Simulation summary

Within rev-vdW-DF2, solid Mo(C4H7)(C5H5)(CO)2 (C4H7 has SMILES C=C([CH2-])C) (molecular crystal, space group P21/c, 4 formula units per primitive cell, hypothetical packing copied from the Cr analogue) (remark: this method missed its lab check on differences between like compounds) is found to have a change in zero-point energy on sublimation of -4.0 kJ/mol.
the sublimation 1/2 Zr2(C6H15NSi)2(NMe2)4(s) → ZrC10H27N3Si(g) (C6H15NSi has SMILES CC[Si]([N-2])(CC)CC) (molecular crystal, SG P21/c, 2 f.u./primitive cell, hypothetical packing modeled on the Ti analog) was studied in rev-vdW-DF2 (remark: this method missed its lab check on differences between like compounds), where its change in zero-point energy on sublimation equals -2.2 kJ/mol.